According to DFT-r2SCAN, B$_2$Co$_5$GaMg$_2$ (P4/mbm, No. 127) has an unscreened Drude plasma energy of 3.46 eV, a minimum unscreened plasma energy over polarizations of 2.74 eV, an energy of the lowest-lying plasmon of 16.40 eV, a localised surface plasmon Q factor (−ε$_1$/ε$_2$) for 633 nm light of 0.01, an α$_s$ (opaque sample) of 46 % and a daylight transmission at 10 nm thickness of 31 %.
According to r²SCAN+rVV10, GeKRbSSe$_2$ (C2/m, No. 12) has an average QTAIM charge of Rb of 0.82 e, an average QTAIM charge of K of 0.82 e, an average QTAIM charge of Ge of 1.20 e, an average QTAIM charge of Se of -0.95 e and an average QTAIM charge of S of -0.94 e.